- a-HfO2/a-In2O3 stack, In atom (bonded to 5 O at 2.08 to 2.21 Å and 1 N at 2.27 Å; bonded to the added N; 3.4 Å into the amorphous In2O3 from the interface) at an O vacancy with added N (charge +5; 1.6 Å into the amorphous In2O3 from the interface) in a stack: r²SCAN ΔSCF on HSE06 geometries (remark: atoms' shifts narrowly missed their lab check; one small model of the interface; includes a wider rearrangement of the stack; atoms move off their sites) core-level In 3d binding-energy shift (relative to the mean line inside the amorphous In2O3 without the defect) 0.34 eV
- a-Al2O3/a-InGaZnO4 stack, In atom (bonded to 5 O at 2.11 to 2.47 Å and 1 N at 2.17 Å; bonded to the added N; 0.6 Å into the amorphous Al2O3 from the interface) at an O vacancy with added N (charge +4; spin moment 1 μB; 1.5 Å into the amorphous Al2O3 from the interface) in a stack: HSE06 ΔSCF (remark: atoms' shifts narrowly missed their lab check; one small model of the interface; the mean of any spin-split line; includes a wider rearrangement of the stack; an unsure alignment; atoms move off their sites; the band offset between the layers probably has the wrong sign) core-level In 3d binding-energy shift (relative to the mean line inside the amorphous InGaZnO4 without the defect) 0.80 eV
- amorphous indium gallium zinc oxide with an atomic ratio of In:Ga:Zn = 3:1:1, In atom (with a share of the trapped electrons; neighbours O at 2.09, 2.10 and 2.11 Å; nearest metal In at 2.74 Å; 1.82 Å from the defect) at an O vacancy (charge 0; the missing O was bonded to 3 In and 1 Zn; nearest metals In at 1.8 Å, In at 2.1 Å, Zn at 2.4 Å, In at 2.4 Å and Ga at 2.9 Å): HSE06 ΔSCF on r²SCAN geometries (remark: not checked against measurements; a learned potential made the glass) core-level In 3d binding-energy shift (relative to its element's mean in the defect-free film) -0.06 eV
- amorphous In-Ga-Zn oxide (In:Ga:Zn = 2:3:1), In atom (with a share of the trapped electrons; neighbours O at 2.12, 2.15, 2.23 and 2.42 Å; nearest metal In at 2.95 Å; 1.82 Å from the defect) at an O vacancy with one H 3.4 Å away (charge -1; as H on metal; the missing O was bonded to 2 In, 1 Ga and 1 Zn; the metals nearest to the vacant site are In at 1.5 Å, In at 1.8 Å, In at 2.6 Å, In at 2.8 Å and Ga at 3.4 Å): HSE06 ΔSCF on r²SCAN geometries (remark: not checked against measurements; a learned potential made the glass; metals trap two of the electrons, and in HSE06 such forms are almost never as stable as charge +1; without the cell's charged background, about 0.2 eV higher per unit of positive charge) core-level In 3d binding-energy shift (relative to its element's mean in the defect-free film) 0.22 eV